Calculations on rhombohedral BeHg$_2$ZnTe$_4$ in No. 160 (+2.4% biaxial strain in the (10-10) plane) with MACE-MPA-0 (machine-learned potential) yield an average volume per atom of 32.1 Å³/atom. With PET-OMAD-S (machine-learned potential), we obtain for Sr6SiGeO2 in Imm2 (at 0.5 GPa) an average volume per atom of 24.7 Å³/atom. Calculations on hexagonal MgRhSi in No. 189 with PET-MAD-S 1.6 (machine-learned potential) yield an average volume per atom of 15.1 Å³/atom. Calculations on cubic La$_3$AlC in No. 221 with optB88-vdW yield an average volume per atom of 28.5 Å³/atom. Calculations on TiNb2Fe2Pd in I4mm with r²SCAN yield an average volume per atom of 14.4 Å³/atom. With TM, we obtain for VRuGa in I4mm (remark: doubtful: the cell isn't fully relaxed) an average volume per atom of 13.4 Å³/atom. With GGA-PBEsol, we obtain for cubic HfRu$_2$Ge in No. 225 an average volume per atom of 14.8 Å³/atom. With PET-OMAD-S+D3(BJ) (machine-learned potential), we obtain for tetragonal KAlS$_2$ in No. 122 an average volume per atom of 23.2 Å³/atom.